Calculated properties

Task: estimate the DFT-PBEsol result for Cd$_2$Hg$_2$SSe$_3$ (P3m1).
Answer: E$_{form}$ -0.38 eV/atom

Task: estimate the DFT (LDA) result for the scandium gallium carbide Sc$_6$Ga$_2$C (Fm$\bar{3}$m).
Answer: V/N 18.1 A^3/atom